Computed values

MEAM (force field) predicts that CoFeMn (space group P3m1) has a mean atomic volume of 11.7 Å^3/atom.